Calculated properties

## aqueous conversion of [Ag(C2H7NO)(H2O)]⁺ (distorted T-shaped, singlet, ligand bound by 1 alcohol OH and 1 amine N, protonated at coordinated alcohol O) to [Ag(C2H7NO)(H2O)2]⁺ (T-shaped, singlet, ligand bound by 1 amine N, protonated at alcohol O), balanced by liquid water; ligand, in any protonation state: ethanolamine
PBE0-D3(BJ)/SMD//B3LYP-D4 with no outer waters results
remark: not checked against measurements
standard Gibbs free energy change at 25 °C: 7.6 kJ/mol

## the aqueous conversion of [B(OH)4]⁻ (tetrahedral, singlet) to [BO(OH)2]⁻ (trigonal planar, singlet), balanced by liquid water
LC-ωPBE-D3(BJ)/SMD//B3LYP-D4 with no outer waters results
remark: not checked against measurements
standard Gibbs free energy change at 25 °C: 10.6 kJ/mol

## aqueous conversion of [Au(C2O4)(OH)(H2O)] (square planar, singlet, ligand bound by 2 carboxyl O) to [Au(C2HO4)(OH)2(H2O)] (square planar, singlet, ligand bound by 1 carboxyl O, protonated at carboxyl O), balanced by liquid water; ligand, in any protonation state: oxalate
r²SCAN-D4/SMD//B3LYP-D4 with no outer waters results
remark: not checked against measurements
standard Gibbs free energy change at 25 °C: 22.0 kJ/mol

## aqueous conversion of [Zn(C2H7NO)(H2O)4]²⁺ (octahedral, singlet, ligand bound by 1 alcohol OH and 1 amine N, protonated at coordinated alcohol O) to [Zn(C2H7NO)(H2O)3]²⁺ (trigonal bipyramidal, singlet, ligand bound by 1 alcohol OH and 1 amine N, protonated at coordinated alcohol O), balanced by liquid water; ligand, in any protonation state: ethanolamine
ωB97M-V/SMD//B3LYP-D4 with no outer waters results
remark: not checked against measurements
standard Gibbs free energy change at 25 °C: 9.6 kJ/mol

## aqueous conversion of [ZrCl3(H2O)4]⁺ (pentagonal bipyramidal, singlet) to [ZrCl3(H2O)3]⁺ (octahedral, singlet), balanced by liquid water
ωB97M-V/SMD//B3LYP-D4 with no outer waters results
remark: not checked against measurements
standard Gibbs free energy change at 25 °C: 7.0 kJ/mol

## aqueous conversion of [Cu(C2O4)2(H2O)]²⁻ (square pyramidal, doublet, ligand bound by 4 carboxyl O) to [Cu(C2O4)2]²⁻ (square planar, doublet, ligand bound by 4 carboxyl O), balanced by liquid water; ligand, in any protonation state: oxalate
r²SCAN-D4/SMD//B3LYP-D4 with no outer waters results
remark: not checked against measurements
standard Gibbs free energy change at 25 °C: 0.2 kJ/mol

## aqueous conversion of [Y(HO2)(H2O)6]²⁺ (distorted dodecahedral, singlet, ligand bound by 1 O and 1 OH, protonated at coordinated O) to [Y(HO2)(H2O)7]²⁺ (dodecahedral, singlet, ligand bound by 1 O, protonated at O), balanced by liquid water; ligand, in any protonation state: peroxide
r²SCAN-D4/SMD//B3LYP-D4 with no outer waters results
remark: not checked against measurements
standard Gibbs free energy change at 25 °C: 13.2 kJ/mol

## aqueous conversion of [Ga(C2HO4)(H2O)5]²⁺ (octahedral, singlet, ligand bound by 1 carboxyl O, protonated at carboxyl O) to [Ga(C2HO4)(H2O)4]²⁺ (octahedral, singlet, ligand bound by 2 carboxyl O, protonated at carboxyl O), balanced by liquid water; ligand, in any protonation state: oxalate
ωB97M-V/SMD//B3LYP-D4 with no outer waters results
remark: not checked against measurements
standard Gibbs free energy change at 25 °C: -1.0 kJ/mol

## aqueous conversion of [Cu(CH3S)(H2O)4]⁺ (square pyramidal, doublet, ligand bound by 1 thiol S) to [Cu(CH3S)(H2O)3]⁺ (tetrahedral, doublet, ligand bound by 1 thiol S), balanced by liquid water; ligand, in any protonation state: methanethiolate
PBE0-D3(BJ)/SMD//B3LYP-D4 with no outer waters results
remark: not checked against measurements
standard Gibbs free energy change at 25 °C: 2.3 kJ/mol

## aqueous conversion of [In(C3H6NO2)(H2O)4]²⁺ (octahedral, singlet, ligand bound by 1 amine N and 1 carboxyl O) to [In(C3H7NO2)(OH)(H2O)4]²⁺ (octahedral, singlet, ligand bound by 1 carboxyl O, protonated at amine N), balanced by liquid water; ligand, in any protonation state: L-alaninate
LC-ωPBE-D3(BJ)/SMD//B3LYP-D4 with no outer waters results
remark: not checked against measurements
standard Gibbs free energy change at 25 °C: 9.7 kJ/mol

## aqueous conversion of [Fe(C2H8N2)(H2O)4]²⁺ (octahedral, quintet, ligand bound by 2 amine N) to [Fe(C2H8N2)(H2O)3]²⁺ (trigonal bipyramidal, quintet, ligand bound by 2 amine N), balanced by liquid water; ligand, in any protonation state: ethylenediamine
LC-ωPBE-D3(BJ)/SMD//B3LYP-D4 with no outer waters results
remark: not checked against measurements
standard Gibbs free energy change at 25 °C: 11.1 kJ/mol

## aqueous conversion of [In(C3H3O4)(H2O)5]²⁺ (octahedral, singlet, ligand bound by 1 carboxyl O, protonated at carboxyl O) to [In(C3H3O4)(H2O)5]²⁺ (pentagonal bipyramidal, singlet, ligand bound by 2 carboxyl O, protonated at carboxyl O), ligand, in any protonation state: malonate
r²SCAN-D4/SMD//B3LYP-D4 with no outer waters results
remark: not checked against measurements
standard Gibbs free energy change at 25 °C: 7.2 kJ/mol

## the aqueous conversion of [Zn(H2PO4)2(H2O)3] (trigonal bipyramidal, singlet, ligand bound by 2 phosphoryl O, protonated at phosphoryl O ×4) to [Zn(H2PO4)2(H2O)4] (octahedral, singlet, ligand bound by 2 phosphoryl O, protonated at phosphoryl O ×4), balanced by liquid water; ligand, in any protonation state: phosphate
LC-ωPBE-D3(BJ)/SMD//B3LYP-D4 with no outer waters results
remark: not checked against measurements
standard Gibbs free energy change at 25 °C: 9.7 kJ/mol

## the aqueous conversion of [VO(C6H5O2)(OH)2] (tetrahedral, singlet, ligand bound by 1 phenolic O, protonated at phenolic O) to [VO(C6H5O2)(OH)2(H2O)] (trigonal bipyramidal, singlet, ligand bound by 1 phenolic O, protonated at phenolic O), balanced by liquid water; ligand, in any protonation state: catecholate
r²SCAN-D4/SMD//B3LYP-D4 with no outer waters results
remark: not checked against measurements
standard Gibbs free energy change at 25 °C: 4.8 kJ/mol

## aqueous conversion of [Ce(NO3)(OH)(H2O)6]⁺ (distorted tricapped trigonal prismatic, doublet, ligand bound by 2 O) to [Ce(NO3)(OH)(H2O)4]⁺ (pentagonal bipyramidal, doublet, ligand bound by 2 O), balanced by liquid water; ligand, in any protonation state: nitrate
r²SCAN-D4/SMD//B3LYP-D4 with no outer waters results
remark: not checked against measurements; Ce's f orbital was held fixed, which can move it by several kJ/mol
standard Gibbs free energy change at 25 °C: 14.3 kJ/mol

## aqueous conversion of [Sb(C2H3O2)(OH)2(H2O)] (seesaw, singlet, ligand bound by 1 carboxyl O) to [Sb(C2H3O2)(OH)2] (trigonal pyramidal, singlet, ligand bound by 1 carboxyl O), balanced by liquid water; ligand, in any protonation state: acetate
PBE0-D3(BJ)/SMD//B3LYP-D4 with no outer waters results
remark: not checked against measurements
standard Gibbs free energy change at 25 °C: -8.2 kJ/mol

## aqueous conversion of [VOF2(OH)(H2O)2] (distorted octahedral, singlet) to [VOF2(OH)(H2O)] (square pyramidal, singlet), balanced by liquid water
ωB97M-V/SMD//B3LYP-D4 with no outer waters results
remark: not checked against measurements
standard Gibbs free energy change at 25 °C: 0.2 kJ/mol

## aqueous conversion of [In(HPO4)(H2O)5]⁺ (octahedral, singlet, ligand bound by 1 phosphoryl O, protonated at phosphoryl O) to [In(HPO4)(H2O)6]⁺ (capped trigonal prismatic, singlet, ligand bound by 1 phosphoryl O, protonated at phosphoryl O), balanced by liquid water; ligand, in any protonation state: phosphate
ωB97M-V/SMD//B3LYP-D4 with 12 explicit outer waters and a learned potential's vibrations results
remark: not checked against measurements; unsure by about 10 kJ/mol
standard Gibbs free energy change at 25 °C: 17.0 kJ/mol

## aqueous conversion of [CuO(H2O)4]⁺ (square pyramidal, triplet) to [Cu(OH)2(H2O)3]⁺ (square pyramidal, singlet), balanced by liquid water
r²SCAN-D4/SMD//B3LYP-D4 with no outer waters results
remark: not checked against measurements
standard Gibbs free energy change at 25 °C: -43.4 kJ/mol

## the aqueous conversion of [Zr(C3H4O3)(OH)2(H2O)3] (distorted pentagonal bipyramidal, singlet, ligand bound by 1 alcohol O and 1 carboxyl O) to [Zr(C3H5O3)(OH)3(H2O)] (octahedral, singlet, ligand bound by 1 alcohol OH and 1 carboxyl O, protonated at coordinated alcohol O), balanced by liquid water; ligand, in any protonation state: L-lactate
r²SCAN-D4/SMD//B3LYP-D4 with no outer waters results
remark: not checked against measurements
standard Gibbs free energy change at 25 °C: -10.4 kJ/mol

## aqueous conversion of [Ru(C3H6NO2)(H2O)4]²⁺ (octahedral, doublet, ligand bound by 1 amine N and 1 carboxyl O) to [Ru(C3H7NO2)(OH)(H2O)3]²⁺ (octahedral, doublet, ligand bound by 1 amine N and 1 carboxyl O, protonated at carboxyl O), balanced by liquid water; ligand, in any protonation state: β-alaninate
ωB97M-V/SMD//B3LYP-D4 with no outer waters results
remark: not checked against measurements
standard Gibbs free energy change at 25 °C: 6.1 kJ/mol

## aqueous conversion of [FeF2(H2O)4]⁺ (octahedral, sextet) to [FeF2(H2O)3]⁺ (trigonal bipyramidal, sextet), balanced by liquid water
LC-ωPBE-D3(BJ)/SMD//B3LYP-D4 with no outer waters results
remark: not checked against measurements
standard Gibbs free energy change at 25 °C: 21.4 kJ/mol

## aqueous conversion of [Fe(C2H4NO2)(H2O)4]²⁺ (octahedral, sextet, ligand bound by 1 O on N and 1 carbonyl O, protonated at amide N) to [Fe(C2H4NO2)(H2O)5]²⁺ (pentagonal bipyramidal, sextet, ligand bound by 1 O on N and 1 carbonyl O, protonated at amide N), balanced by liquid water; ligand, in any protonation state: acetohydroxamate
ωB97M-V/SMD//B3LYP-D4 with no outer waters results
remark: not checked against measurements
standard Gibbs free energy change at 25 °C: 21.5 kJ/mol

## aqueous conversion of [Zn(C2H2O2S)(H2O)4] (octahedral, singlet, ligand bound by 1 carboxyl O and 1 thiol S) to [Zn(C2H2O2S)(H2O)2] (tetrahedral, singlet, ligand bound by 1 carboxyl O and 1 thiol S), balanced by liquid water; ligand, in any protonation state: thioglycolate
r²SCAN-D4/SMD//B3LYP-D4 with no outer waters results
remark: not checked against measurements
standard Gibbs free energy change at 25 °C: -5.0 kJ/mol

## aqueous conversion of [Pb(HO2)(OH)(H2O)2] (distorted seesaw, singlet, ligand bound by 1 O, protonated at O) to [Pb(H2O2)(OH)2] (trigonal pyramidal, singlet, ligand bound by 1 OH, protonated at O and coordinated O), balanced by liquid water; ligand, in any protonation state: peroxide
r²SCAN-D4/SMD//B3LYP-D4 with no outer waters results
remark: not checked against measurements
standard Gibbs free energy change at 25 °C: 4.9 kJ/mol

## the aqueous conversion of [Ni(C6H15NO3)(H2O)2]²⁺ (octahedral, triplet, ligand bound by 3 alcohol OH and 1 amine N, protonated at coordinated alcohol O ×3) to [Ni(C6H15NO3)(H2O)3]²⁺ (octahedral, triplet, ligand bound by 2 alcohol OH and 1 amine N, protonated at alcohol O and coordinated alcohol O ×2), balanced by liquid water; ligand, in any protonation state: triethanolamine
ωB97M-V/SMD//B3LYP-D4 with 12 explicit outer waters and a learned potential's vibrations results
remark: not checked against measurements; unsure by about 10 kJ/mol
standard Gibbs free energy change at 25 °C: 11.0 kJ/mol

## coordination change from octahedral [HfF(OH)4(H2O)]⁻ to trigonal bipyramidal [HfF(OH)4]⁻ in aqueous medium (spin multiplicity 1 for both), balanced by liquid water
LC-ωPBE-D3(BJ)/SMD//B3LYP-D4 with no outer waters results
remark: not checked against measurements
standard Gibbs free energy change at 25 °C: 4.9 kJ/mol

## the aqueous conversion of [Sb(SO4)(OH)(H2O)2] (seesaw, singlet, ligand bound by 1 sulfuryl O) to [Sb(SO4)(OH)(H2O)] (seesaw, singlet, ligand bound by 2 sulfuryl O), balanced by liquid water; ligand, in any protonation state: sulfate
ωB97M-V/SMD//B3LYP-D4 with no outer waters results
remark: not checked against measurements
standard Gibbs free energy change at 25 °C: -5.1 kJ/mol

## aqueous conversion of [TiOCl3(OH)]²⁻ (distorted square pyramidal, singlet) to [TiOCl3(OH)(H2O)]²⁻ (octahedral, singlet), balanced by liquid water
r²SCAN-D4/SMD//B3LYP-D4 with no outer waters results
remark: not checked against measurements
standard Gibbs free energy change at 25 °C: 5.8 kJ/mol

## aqueous conversion of [Cu(C2H3O3)(H2O)4]⁺ (octahedral, doublet, ligand bound by 1 alcohol OH and 1 carboxyl O, protonated at coordinated alcohol O) to [Cu(C2H3O3)(H2O)5]⁺ (octahedral, doublet, ligand bound by 1 carboxyl O, protonated at alcohol O), balanced by liquid water; ligand, in any protonation state: glycolate
PBE0-D3(BJ)/SMD//B3LYP-D4 with no outer waters results
remark: not checked against measurements
standard Gibbs free energy change at 25 °C: 0.6 kJ/mol

## aqueous conversion of [VO(H2O)5]²⁺ (octahedral, doublet) to [VO(H2O)4]²⁺ (square pyramidal, doublet), balanced by liquid water
PBE0-D3(BJ)/SMD//B3LYP-D4 with no outer waters results
remark: not checked against measurements
standard Gibbs free energy change at 25 °C: 23.2 kJ/mol

## aqueous conversion of [In(C5H7O2)(H2O)4]²⁺ (octahedral, singlet, ligand bound by 2 carbonyl O) to [In(C5H7O2)(H2O)5]²⁺ (capped trigonal prismatic, singlet, ligand bound by 2 carbonyl O), balanced by liquid water; ligand, in any protonation state: acetylacetonate
PBE0-D3(BJ)/SMD//B3LYP-D4 with no outer waters results
remark: not checked against measurements; a structure keeps a stray imaginary mode
standard Gibbs free energy change at 25 °C: 20.5 kJ/mol